First-principles data

We ran DFT-r2SCAN on Ag8In3Sb (space group R3m) and found that its average volume per atom is 20.2 Å^3/atom.
When ScTiCu (space group Cmmm) is calculated with DFT-HSE06 (remark: doubtful), the average volume per atom is 17.6 Å^3/atom.
We ran MACE-MPA-0 (machine-learned potential) on Cr2CoGe (space group P4/mmm) and found that its average volume per atom is 12.0 Å^3/atom.
When TaMoCo5Pt (space group Amm2) is calculated with PET-OMat-S (machine-learned potential), the average volume per atom is 12.5 Å^3/atom.
We ran DFT-r2SCAN on RuAsP (space group P2/m) and found that its average volume per atom is 15.7 Å^3/atom.
When MgZnGe (space group P63/mmc) is calculated with OFR2, the average volume per atom is 18.2 Å^3/atom.
When Y3Lu3Ta2O14 (space group C2) is calculated with MACE-MPA-0 (machine-learned potential), the average volume per atom is 13.3 Å^3/atom.
We ran SevenNet-l3i5 (machine-learned potential) on La4ZnAg2Ga (space group R-3m) and found that its average volume per atom is 27.7 Å^3/atom.
When PtAlIn (space group P4/nmm) is calculated with r2SCAN-L, the average volume per atom is 19.7 Å^3/atom.
When Sc4C2SbAs (space group P-6m2) is calculated with DFT-PBEsol, the average volume per atom is 16.7 Å^3/atom.
When Fe9Al2Zn (space group P-3m1) is calculated with DFT-r2SCAN, the average volume per atom is 12.1 Å^3/atom.
We ran MACE-MPA-0 (machine-learned potential) on ZrPt7 (space group Fm-3m) (+3% uniaxial strain along [111]) and found that its average volume per atom is 16.5 Å^3/atom.
When ordered TiRhGa0.5Al0.5 (space group P-6m2) is calculated with DFT-PBEsol, the average volume per atom is 14.3 Å^3/atom.
When TaCu2 (space group Fd-3m) is calculated with revTPSS, the average volume per atom is 13.3 Å^3/atom.
When ordered Hg0.75Zn0.25S (space group Amm2) is calculated with DFT-r2SCAN, the average volume per atom is 24.4 Å^3/atom.
We ran DFT (LDA) on Pb2SnTi3O9 (space group Cmmm) and found that its average volume per atom is 11.8 Å^3/atom.